Simulation summary

r2SCAN meta-GGA gives In$_2$PO$_2$N (Cmc2$_1$) a ρ of 5.07 g/cm3 and an energy of cohesion of 4.31 eV atom⁻¹.
r2SCAN+rVV10 gives NbTeI (C2/m) a ρ of 6.61 g/cm3, a ΔE vs. competing phases of 9 meV per atom, an energy of cohesion of 4.19 eV atom⁻¹ and a total DOS at the Fermi energy of 0.33 per eV per atom.
r2SCAN+rVV10 predicts that La$_2$O$_2$(C$_4$O$_4$) (C2/m) has a ρ of 4.00 g/cm3 and an energy of cohesion of 6.56 eV atom⁻¹.
r2SCAN meta-GGA gives the platinum gallium phosphide Pt$_5$GaP (P4/mmm) a ρ of 16.94 g/cm3, a ΔE vs. competing phases of -15 meV per atom, an energy of cohesion of 5.44 eV atom⁻¹ and a total DOS at the Fermi energy of 0.14 per eV per atom.
r2SCAN+rVV10 gives the sodium mercury oxide Na$_2$HgO$_2$ (I4/mmm) a ρ of 6.19 g/cm3, a ΔE vs. competing phases of -146 meV per atom and an energy of cohesion of 2.97 eV atom⁻¹.
r2SCAN+D3 gives tetragonal scheelite bismuth vanadate a ρ of 7.13 g/cm3 and a ΔE vs. competing phases of -73 meV per atom. Measurements on BiVO4 (pucherite, Pbcn) find a density of 6.63 g/cm³ (calculated from unit cell, X-ray).
DFT (PBEsol) predicts that Heusler Ru2TaGa (Fm-3m) has a ρ of 13.08 g/cm3 and a total DOS at the Fermi energy of 0.04 per eV per atom.
r2SCAN meta-GGA predicts that the rubidium palladium oxide Rb$_2$PdO$_2$ (Immm) has a ρ of 5.42 g/cm3, a ΔE vs. competing phases of 31 meV per atom and an energy of cohesion of 3.34 eV atom⁻¹.